Calculated properties

| formula | space group | system | theory | result |
|---|---|---|---|---|
| tetragonal Ga6NbTi | P4/mmm | Pb_{Ga} (next to 8 Ga and 4 Nb), 1 out of 24 | r2SCAN meta-GGA | average DOS within approximately ±0.4 eV of the Fermi level 0.247 states/eV per atom |
| GaAlNAs | Cm | neutral Al-on-Ga antisite (next to 3 N), 36-atom cell | vdW-DF2 | average DOS within approximately ±0.4 eV of the Fermi level 0.073 states/eV per atom |
| tetragonal Ag2SrSi2 | I4/mmm | V_{Si}^×, 25-atom simulation cell | r2SCAN meta-GGA | average DOS within approximately ±0.4 eV of the Fermi level 0.332 states/eV per atom |
| InB5N4As2 | Cm | - | GGA-PBEsol | average DOS within approximately ±0.4 eV of the Fermi level 0.114 states/eV per atom |
| tetragonal In6YCa | P4/mmm | Sr_{Y}, 1 out of 4 | HSE06 hybrid DFT | average DOS within approximately ±0.4 eV of the Fermi level 0.411 states/eV per atom |
| tetragonal Ag2LaSi2 | I4/mmm | - | rev-vdW-DF2 | average DOS within approximately ±0.4 eV of the Fermi level 0.261 states/eV per atom |
| rhombohedral MoV3Ta2 | R-3m | - | r2SCAN meta-GGA | average DOS within approximately ±0.4 eV of the Fermi level 0.684 states/eV per atom; alloy formation enthalpy from the Fd-3m parent compounds TaV2 and TaMo2 -99.75 meV atom⁻¹ |
| tetragonal CoRuMoTi3 | P4mm | Co_{Ru}^×, 24-atom simulation cell | HSE06 hybrid DFT | average DOS within approximately ±0.4 eV of the Fermi level 0.532 states/eV per atom |